Crystal  System  Method  Remark  Q_Bader/A of the lower Rh [e/nm²]  σ_Bader(Ti₂ON) [e/nm²]  σ_Bader(Rh, top) [e/nm²]
the fcc Rh(111) / about 10 Å of melt-quenched Ti2ON / fcc Rh(111) junction  the lowest in energy of 3 small samples, listed from the bottom up, close-packed rows parallel, the two leads aligned  r2SCAN  a learned potential made the glass  -6.8  12.3  -5.4